Computed values

Formula  Symmetry  System  Method  Remark  Result
P42/mnm SnO2 with [Ta_Sn] = 1.1×10²¹ cm⁻³ (4.17% of Sn sites)  -  periodic dopants in charge state q = 0, undoped lattice parameters from r2SCAN, w/o SOC  TASK on r2SCAN geometries  the same calculation in HSE06 missed its lab check  rise of the absorption edge (undoped host with as many electrons in rigid bands) 1.405 eV; optical effective mass (undoped host with as many electrons in rigid bands) 0.414 m_e; unscreened plasma energy (undoped host with as many electrons in rigid bands) 1.96 eV
amorphous Ta2O5 with 4.7 OH/nm²  -  reaction O-H* + MoCl5 → O-MoCl4* + HCl, surface cell area 1.27 nm²  HSE06-D3(BJ)//r2SCAN+rVV10  r2SCAN+rVV10 missed its lab check on barriers; a higher saddle may lie on the way; includes a surface proton's move; one patch of a glass that a learned potential made; other bonds change too; the slab has a lower form  activation barrier (from the adsorbed state) 0.33 eV
trisilylamine adsorbed on bare Ge(100), with buckled dimers (p(2×2))  -  coverage 0.78 per nm², reacted: split into Si3NH8 (on Ge) and H (on Ge), 1 Si-H bond opened  rev-vdW-DF2//r2SCAN+rVV10  the same calculation in r2SCAN+rVV10 missed its lab check; other products may be lower  reactive adsorption energy from the gas (negative if exothermic) -1.57 eV
GaInO4Zn  #10  N at the O position adjacent to an In vacancy, Ga and Zn ordered in rows, charge +4, C1 symmetry, local vibrational mode: the 2nd highest of 5  RPBE at r2SCAN's lattice  its lab check passed, but had no case like this; the structure may be metastable in r2SCAN  harmonic wavenumber 1231 cm-1